Computed values

ordered SnTeSe0.5S0.5 (Pm, #6) by PET-OMat-S (machine-learned potential) → shear modulus (Hill average) 7.44 GPa, Young's modulus (Hill average) 19.66 GPa, Poisson's ratio (Hill average) 0.321, longitudinal speed of sound in a polycrystal 2.310 km/s, transverse speed of sound in a polycrystal 1.187 km/s, elastic Debye temperature 125.2 K
HfSi3C4 (Amm2, #38) by PET-OMAD-S (machine-learned potential) → shear modulus (Hill average) 89.92 GPa, Young's modulus (Hill average) 231.9 GPa, Poisson's ratio (Hill average) 0.290, longitudinal speed of sound in a polycrystal 7.427 km/s, transverse speed of sound in a polycrystal 4.040 km/s, elastic Debye temperature 590.9 K
InScO2 (R-3m, #166) by MACE-MPA-0 (machine-learned potential) → shear modulus (Hill average) 37.55 GPa, Young's modulus (Hill average) 99.31 GPa, elastic constant C11 145.5 GPa, elastic constant C12 50.93 GPa, elastic constant C13 64.58 GPa, elastic constant C33 201.0 GPa
HfScCoNi (Amm2, #38) by SevenNet-0 (machine-learned potential) → shear modulus (Hill average) 16.46 GPa, Young's modulus (Hill average) 47.19 GPa, Poisson's ratio (Hill average) 0.433, longitudinal speed of sound in a polycrystal 4.000 km/s, transverse speed of sound in a polycrystal 1.373 km/s, elastic Debye temperature 183.7 K
Mg4CdZnO6 (P2/m) by PET-MAD-S 1.6 (machine-learned potential) → shear modulus (Hill average) 92.87 GPa, Young's modulus (Hill average) 232.9 GPa, Poisson's ratio (Hill average) 0.254, longitudinal speed of sound in a polycrystal 7.420 km/s, transverse speed of sound in a polycrystal 4.261 km/s, elastic Debye temperature 653.2 K
TaAl3 (P4/mmm, #123) by PET-OMAD-S (machine-learned potential) → shear modulus (Hill average) 38.46 GPa, Young's modulus (Hill average) 103.1 GPa, elastic constant C11 239.2 GPa, elastic constant C12 72.01 GPa, elastic constant C13 26.69 GPa, elastic constant C33 241.0 GPa
ordered CsMgP0.5As0.5 (P4mm, #99) by PET-MAD-S 1.6 (machine-learned potential) → shear modulus (Hill average) 18.67 GPa, Young's modulus (Hill average) 43.69 GPa, elastic constant C11 62.36 GPa, elastic constant C12 6.37 GPa, elastic constant C13 12.58 GPa, elastic constant C33 25.00 GPa
ordered HgSe0.5S0.25Te0.25 (Amm2, #38) by Stillinger-Weber (force field) → shear modulus (Hill average) 18.04 GPa, Young's modulus (Hill average) 48.50 GPa, highest zone-centre vibration of the computed cell 323.9 cm⁻¹, energy of mixing from Hg4S3Te and Hg4Se3Te in the Amm2 structure 4.426 meV/atom, Poisson's ratio (Hill average) 0.344, longitudinal speed of sound in a polycrystal 3.059 km/s
BaCaS4 (P2/c) by MACE-MPA-0 (machine-learned potential) → shear modulus (Hill average) 11.77 GPa, Young's modulus (Hill average) 31.98 GPa, highest zone-centre vibration of the computed cell 465.3 cm⁻¹, Poisson's ratio (Hill average) 0.359, longitudinal speed of sound in a polycrystal 4.128 km/s, transverse speed of sound in a polycrystal 1.939 km/s
Ag2GeS3 (Cc) by GGA-PBEsol → shear modulus (Hill average) 16.64 GPa, Young's modulus (Hill average) 45.81 GPa, Poisson's ratio (Hill average) 0.377, longitudinal speed of sound in a polycrystal 4.124 km/s, transverse speed of sound in a polycrystal 1.834 km/s
PtPd2Al (P4/mmm) by PET-MAD-S 1.6 (machine-learned potential) → shear modulus (Hill average) 74.30 GPa, Young's modulus (Hill average) 196.0 GPa, elastic constant C11 238.0 GPa, elastic constant C12 164.4 GPa, elastic constant C13 138.5 GPa, elastic constant C33 265.9 GPa
NaZnCdAlSe3S (P1) by GGA-PBEsol → shear modulus (Hill average) 15.28 GPa, Young's modulus (Hill average) 41.46 GPa, highest zone-centre vibration of the computed cell 417.9 cm⁻¹, energy of mixing from NaCd2AlSe3S and NaZn2AlSe3S in the Cm structure -4.042 meV/atom, Poisson's ratio (Hill average) 0.356, longitudinal speed of sound in a polycrystal 4.048 km/s
CaZrTeO6 (P312) by optPBE-vdW → shear modulus (Hill average) 46.84 GPa, Young's modulus (Hill average) 120.9 GPa, elastic constant C11 219.0 GPa, elastic constant C12 108.5 GPa, elastic constant C13 51.31 GPa
ordered AlP0.25As0.5Sb0.25 (P-4m2, #115) by GGA-PBEsol → shear modulus (Hill average) 37.20 GPa, Young's modulus (Hill average) 94.78 GPa, elastic constant C11 127.9 GPa, elastic constant C12 30.09 GPa, elastic constant C13 53.00 GPa
Tl2FBr (R-3m, #166) by SevenNet-l3i5 (machine-learned potential) → shear modulus (Hill average) 6.18 GPa, Young's modulus (Hill average) 16.79 GPa, elastic constant C11 24.72 GPa, elastic constant C12 16.50 GPa, elastic constant C13 16.36 GPa, elastic constant C33 30.75 GPa
ZrGaGe2 (I4/mmm, #139) by PET-OMAD-S (machine-learned potential) → shear modulus (Hill average) 41.20 GPa, Young's modulus (Hill average) 109.3 GPa, elastic constant C11 159.8 GPa, elastic constant C12 107.1 GPa, elastic constant C13 59.86 GPa, elastic constant C33 170.9 GPa
LaSF (P4/nmm, #129) by PET-OMAD-S (machine-learned potential) → shear modulus (Hill average) 34.91 GPa, Young's modulus (Hill average) 91.73 GPa, elastic constant C11 126.1 GPa, elastic constant C12 67.78 GPa, elastic constant C13 52.19 GPa, elastic constant C33 142.5 GPa
Ba2SrMgAg2 (I4/mmm, #139) by PET-MAD-S 1.6 (machine-learned potential) → shear modulus (Hill average) 12.85 GPa, Young's modulus (Hill average) 33.11 GPa, highest zone-centre vibration of the computed cell 162.4 cm⁻¹, energy of mixing from Ba3MgAg2 and Sr3MgAg2 in the P4/mmm structure 1.485 meV/atom, Poisson's ratio (Hill average) 0.289, longitudinal speed of sound in a polycrystal 2.991 km/s
Na5BrI4 (I4/mmm) by PET-MAD-S 1.6 (machine-learned potential) → shear modulus (Hill average) 12.01 GPa, Young's modulus (Hill average) 29.66 GPa, elastic constant C11 33.94 GPa, elastic constant C12 13.19 GPa, elastic constant C13 8.43 GPa, elastic constant C33 39.58 GPa
Cd2InBiO6 (R3, #146) by MACE-MPA-0 (machine-learned potential) → shear modulus (Hill average) 48.35 GPa, Young's modulus (Hill average) 129.0 GPa, elastic constant C11 226.7 GPa, elastic constant C12 122.8 GPa, elastic constant C13 92.57 GPa, elastic constant C33 144.5 GPa
Hg3ZnSe3Te (Pm) by GGA-PBEsol → shear modulus (Hill average) 15.99 GPa, Young's modulus (Hill average) 43.42 GPa, Poisson's ratio (Hill average) 0.358, longitudinal speed of sound in a polycrystal 3.098 km/s, transverse speed of sound in a polycrystal 1.459 km/s, elastic Debye temperature 160.0 K
Li2Cu (P4/mmm, #123) by MACE-MPA-0 (machine-learned potential) → shear modulus (Hill average) 12.03 GPa, Young's modulus (Hill average) 31.56 GPa, elastic constant C11 50.65 GPa, elastic constant C12 13.07 GPa, elastic constant C13 22.07 GPa, elastic constant C33 36.23 GPa
PtNiCuAl3 (Amm2) by MACE-MPA-0 (machine-learned potential) → shear modulus (Hill average) 42.67 GPa, Young's modulus (Hill average) 116.6 GPa, Poisson's ratio (Hill average) 0.366, longitudinal speed of sound in a polycrystal 4.983 km/s, transverse speed of sound in a polycrystal 2.293 km/s, elastic Debye temperature 322.4 K
RbSnInBr6 (P312, #149) by r²SCAN → shear modulus (Hill average) 3.28 GPa, Young's modulus (Hill average) 9.01 GPa, elastic constant C11 22.50 GPa, elastic constant C12 17.29 GPa, elastic constant C13 8.99 GPa, elastic constant C33 9.71 GPa